Computed values

CsBiF6 [No. 148]; r2SCAN, of the electrons alone, at long wavelengths; refr. index 1.491; birefringence δ 0.013
La2Hg6Cd8Zn3 [R-3m]; a learned potential, quasi-harmonic to first order, on a structure that the potential relaxed and DFT didn't; mean linear thermal expansivity at 300 K calculated with a machine-learned force field (MLFF) 23.4 ppm/°C; Grüneisen γ (300 K, ML potential) 2.67; constant-volume temperature derivative of pressure at 300 K from a machine-learned force field 5.13 MPa/K; a-axis CTE at 300 K (MLIP) 27.0 ppm/°C; coefficient of thermal expansion in the b direction at 300 K calculated with a machine learning interatomic potential 27.0 ppm/°C; axial thermal expansivity (1/c)(dc/dT) at 300 K from an ML potential 16.2 ppm/°C